| crystal | space group | case | functional | mean surface energy [J/m²] | mean tensile surface stress averaged over directions [N/m] |
|---|---|---|---|---|---|
| Cd2Sn2As3P | C2 | (110) surface, ending in half a plane of Cd over As | r²SCAN+rVV10 | 0.79 | 0.8 |
| MgVRhIr(100) surface | P4mm, No. 99 | terminated by RhIr over MgV and, on the other side, terminated by MgV over RhIr | DFT (r2SCAN) | 2.37 | -0.2 |